Computed values

Formula, Case, Method, Remark, Dissociation energy D_0 [eV]
the gas-phase dissociation Ti(OMe)3(SMe)⁺ → Ti(OMe)3⁺ + SMe, -, ωB97M-V//ωB97X-D3(BJ), not checked against measurements, 1.70
CF3CO2⁻ formation by gas-phase elimination of atomic H from CF3COOH⁻, parent molecule: trifluoroacetic acid, ωB97M-V//ωB97X-D3(BJ), not checked against measurements; the ion is at best metastable, 0.36
the gas-phase dissociation Si(SiH3)F3⁻ → Si(SiH3)F2 + F⁻, -, ωB97M-V//ωB97X-D3(BJ), not checked against measurements; the ion is at best metastable, 3.47
unimolecular decomposition InF2(NH2)⁻ → NH2 + InF2⁻ in vacuum, -, ωB97M-V//ωB97X-D3(BJ), not checked against measurements, 1.38
gas-phase bond cleavage in AlH2(NH2)⁻ yielding AlH(NH2) + H⁻, -, ωB97M-V//ωB97X-D3(BJ), not checked against measurements; the ion is at best metastable, 2.68
gas-phase dissociation styrene⁺ → Ph + C2H3⁺, -, ωB97M-V//ωB97X-D3(BJ), not checked against measurements, 5.14
gas-phase dissociation CF3OCF=CF2⁺ → CF3OCCF2 + F⁺, parent molecule: perfluoro(methyl vinyl ether), ωB97M-V//ωB97X-D3(BJ), not checked against measurements, 13.33
gas-phase bond cleavage in BiF3⁻ yielding BiF2 + F⁻, -, ωB97M-V//ωB97X-D3(BJ), not checked against measurements, 2.59
the gas-phase dissociation OCH2CF3⁺ (rearranged) → CF3⁺ + HCHO, "parent molecule: 2,2,2-trifluoroethoxyl radical", ωB97M-V//ωB97X-D3(BJ), not checked against measurements, 2.02
gas-phase dissociation Co(OMe)⁺ → Co⁺ + OCH3, -, ωB97M-V//ωB97X-D3(BJ), not checked against measurements, 2.67
the gas-phase dissociation AlMe2(nBu)⁻ → AlMe(nBu) + CH3⁻, -, ωB97M-V//ωB97X-D3(BJ), not checked against measurements; the ion is at best metastable, 3.46
gas-phase dissociation PdCp(OH)⁺ → Pd(OH) + Cp⁺, -, ωB97M-V//ωB97X-D3(BJ), not checked against measurements, 2.92
the gas-phase dissociation CoCl2(SMe2)⁺ → CoCl2 + Me2S⁺, -, ωB97M-V//ωB97X-D3(BJ), not checked against measurements; a ground state's spin is unsure, 0.43
gas-phase dissociation SeMeCl⁻ → SeCl⁻ + CH3, -, ωB97M-V//ωB97X-D3(BJ), not checked against measurements, 1.62
the gas-phase dissociation TaEt⁻ → Ta + C2H5⁻, -, ωB97M-V//ωB97X-D3(BJ), not checked against measurements; an atom's spin-orbit lowering may be too small, 2.97
gas-phase dissociation PhCN⁺ → Ph + CN⁺, parent molecule: benzonitrile, ωB97M-V//ωB97X-D3(BJ), not checked against measurements, 10.31